First-principles data

| Compound | Symmetry | Method | Tuned amount of Fock exchange in the short range [%] | Mean-square spread of the Wannier orbital chosen for optimal tuning [Å²] |
|---|---|---|---|---|
| La12BiNb3O28 | Pm | an optimally tuned hybrid (PBE-based) | 24.7 | 1.57 |
| BaAgCuGeS₄ | I4̄ | an optimally tuned hybrid (PBE-based) | 28.4 | 2.35 |
| BeGa2SiN4 | I-4 | an optimally tuned hybrid (PBE-based) | 25.8 | 1.37 |
| orthorhombic scandium molybdate | - | an optimally tuned hybrid (PBE-based) | 24.8 | 1.07 |
| 1T-hafnium disulphide | P3̄m1 | an optimally tuned hybrid (PBE-based) | 27.7 | 2.36 |
| ordered Mg₀.₅Zn₀.₅Al₂O₄ | R3m | an optimally tuned hybrid (PBE-based) | 33.8 | 0.82 |
| LiTeO₃ | R3 | an optimally tuned hybrid (PBE-based) | 24.8 | 0.91 |
| orthorhombic lanthanum indate | - | an optimally tuned hybrid (PBE-based) | 22.4 | 1.41 |
| hexagonal YGaO₃ | P6₃cm | an optimally tuned hybrid (PBE-based) | 25.3 | 1.05 |
| BeSnP2 | P-4m2 | an optimally tuned hybrid (PBE-based) | 21.7 | 2.98 |
| KWO₃F | P2₁/m | an optimally tuned hybrid (PBE-based) | 24.9 | 1.07 |
| SbSBr (antimony sulfobromide) | Pnma | an optimally tuned hybrid (PBE-based) | 20.8 | 3.56 |
| NaCl-type strontia | - | an optimally tuned hybrid (PBE-based) | 26.6 | 1.37 |
| In2SiO5 | Pnnm | an optimally tuned hybrid (PBE-based) | 25.4 | 1.09 |
| LiZn₂GaO₄ | Pmn2₁ | an optimally tuned hybrid (PBE-based) | 28.6 | 0.98 |
| CaCdO₂ | Fd3̄m | an optimally tuned hybrid (PBE-based) | 22.9 | 1.56 |
| BaSrAlTaO6 | P4/nmm | an optimally tuned hybrid (PBE-based) | 25.9 | 1.56 |
| Hg3Sb4Te4F28 | P-1 | an optimally tuned hybrid (PBE-based) | 31.0 | 4.02 |
| Sr₁₀Sb₂Te₇ | I4̄m2 | an optimally tuned hybrid (PBE-based) | 36.7 | 4.03 |
| (H3O)8NiSn3Cl24·32H2O | P-1 | an optimally tuned hybrid (PBE-based) | 47.6 | 1.38 |
| SrSi₄O₉ | P2₁ | an optimally tuned hybrid (PBE-based) | 36.3 | 1.14 |
| Hf₂ON₂ | P1 | an optimally tuned hybrid (PBE-based) | 18.0 | 1.83 |
| W₁₈CS₃₅ | P3m1 | an optimally tuned hybrid (PBE-based) | 7.1 | 4.42 |
| Ba₂Cu₂ThS₅ | C2/m | an optimally tuned hybrid (PBE-based) | 31.2 | 2.73 |